DFT results

According to r²SCAN + spin-orbit coupling, B12ClCs3H12 [R-3m, no. 166] has a valence-band spin splitting Δv of 0.00 meV, an α (VB spin splitting) of 0.00 eV Å, a spin splitting of the conduction band of 0.00 meV and a coefficient α of the linear-in-k spin splitting in the conduction band of 0.00 eV Å.